DFT results

We ran DFT-PBEsol on the band of the Si-O stretch of OH bonded to Hf and Si (one mode per cell) at the reacting site before the step O-HfCl3* + N2H4 → O-HfCl2(NHNH2)* + HCl (earlier: HfCl4 binds at O-H and loses Cl as HCl) on (101)-oriented alpha-cristobalite SiO2 with 4.9 Q3 Si-OH surface sites per nm² (1.6 nm² cell) (remark: not checked against measurements; less sure, as it couples to atoms that were held) and found that its infrared intensity (per cell, field normal to the surface) is 27 km/mol. When the band of the umbrella of CH3 bonded to Si (one mode per cell) at the reacting site after the step SiH3CH3(g) → SiH3* + CH3* (at the two atoms of one dimer (bare Si and bare Ge)) on Si(001)-(2×1) surface terminated with hydrogen except at the reaction site (2.4 nm² cell) is calculated with DFT-PBEsol (remark: not checked against measurements; the product may have lower forms), the infrared intensity (per cell, field normal to the surface) is 7.5 km/mol. When the band of the antisymmetric C-H stretch of CH3 bonded to N (2 modes per cell) at the reacting site after the step SiMe3* → SiMe2* + Me* (earlier: SiMe3(NMe2) dissociates at its bond to NMe2) on pristine Ru(0001) slab (1.0 nm² cell) is calculated with rev-vdW-DF2 (remark: not checked against measurements; the product may have lower forms), the infrared intensity (per cell, field normal to the surface) is 6.0 km/mol. We ran rev-vdW-DF2 on the band of the bend of NH bonded to two Si (the 2nd highest in wavenumber of 4 such; one mode per cell) at the reacting site after the step N-H* + SiCl4 → N-SiCl3* + HCl on β-Si3N4(0001) with NH2 and NH coverages of 6.0 and 6.0 nm⁻² (1.5 nm² cell) (remark: not checked against measurements; the product may have lower forms) and found that its infrared intensity (per cell, field normal to the surface) is 0.0 km/mol.